Calculated properties

Formula, Case, Theory, Remark, "q(EF = E_VBM), 4H-SiC [e]", Lowest-formation-energy charge state at the 4H-SiC conduction band minimum [e]
Al_Si near the interface of SiO₂ with the polar (0001) and (000-1) faces of 4H-SiC, "depth 3.2 Å in 4H-SiC from interface 1, Si-face (0001) 4H-SiC/SiO₂, 4-fold C-coordinated site", HISS, one site in one model; shallow levels aren't counted; a charge may be bound only by the small cell, 0.00, -1